Calculated properties

β-SnS in Cmcm, holes by r2SCAN + SOC (remark: The undoped crystal's own electrons and holes change the coefficient by 10 μV/K or more up to 10¹⁸ per cm³ at 600 K and up to 10¹⁹ at 900 K, and the second set's often at heavier doping and lower temperature too. Those values hang on the gap, and on giving electrons and holes the same relaxation time. r2SCAN usually makes a gap too narrow. HSE06 gives these bands a gap of 0.55 eV) -> S (900 K, doping 1e+18 cm⁻³) 97 μV/K, S (900 K, doping 1e+19 cm⁻³) 254 μV/K, S (900 K, doping 1e+20 cm⁻³) 170 μV/K, S (900 K, doping 1e+21 cm⁻³) 67 μV/K